DFT results

r2SCAN predicts that tetragonal TiZr₄N₅ in I4/m has a bulk modulus K of 263 GPa.